Simulation summary

Q: What does DFT-LDA give for AgPd₄Ca₂Sb₃ [P-4m2, no. 115] (remark: doubtful)?
A: The density of states within about 0.2 eV of the Fermi level is 0.435 states/eV per atom.